Calculations on a complex of a substitutional Ta impurity at the Hf site and a substitutional Zr impurity at the Hf site in HfO2 (Pca2_1) (charge 0, spin 1/2, about C1 symmetry, nucleus: O with 3 Hf at 2.03 to 2.14 Å, 3.47 Å from the atom with the most spin) with HSE06 (remark: the electron may be partly the host's own) yield an a_iso(¹⁷O) of -5.96 MHz, an anisotropic ¹⁷O hyperfine coupling constant b (A∥ = a + 2b) of -0.93 MHz, a CQ(¹⁷O) of 1.84 MHz, an asymmetry parameter η of 0.54, a net spin within the atom's Voronoi cell of 0.010 electrons and a s-projected spin magnetization within the atom's PAW sphere of 0.001 electrons.